DFT results

RPBE at r2SCAN's lattice run on AlAs (aluminum arsenide), (V_As–H_i) defect complex, q = 0, C2v (remark: the cell may be too small; may depend on the cell's size and k-points) finished: ⟨d(H–Al)⟩ over 2 Al neighbors of the defect H = 1.821 Å
PBEsol at r2SCAN's lattice run on wurtzite AlN in P63mc, Y on Al's site next to interstitial H, charge -1, Cs symmetry finished: ⟨d(H–Al)⟩ over 2 Al neighbors of the defect H = 1.787 Å